1. w-ZnS:Cd with Cd at 33.3% of cation sites, stress-free, one quasi-random Zn32Cd16S48 cell, uniform polarization reversal through the layered hexagonal structure: r2SCAN+rVV10 mean anion displacement relative to the cations 1.601 angstrom, effective charge per anion over the polarization reversal path -1.98 e
2. Al-doped polar orthorhombic ZrO₂ (Pca2₁) with Al on 12.5% of cation sites and charge-compensating vacancies on 3.12% of O sites, (111) film at +2% biaxial strain, one quasi-random Zr28Al4O62 cell, uniform polarization reversal with oxygen crossing the cation planes, through Pbcm: r2SCAN+rVV10 (remark: the polar phase is strongly distorted) mean anion displacement relative to the cations 0.898 angstrom, effective charge per anion over the polarization reversal path -2.00 e
3. polar orthorhombic (Pca21) ZrO2 with In on 6.25% of the cation sites and compensating vacancies on 1.56% of the O sites, (001) film at 0% biaxial strain, one quasi-random Zr30In2O63 cell, uniform polarization reversal with oxygen crossing the cation planes, through Pbcm: r2SCAN+rVV10 mean anion displacement relative to the cations 0.718 angstrom, effective charge per anion over the polarization reversal path -2.02 e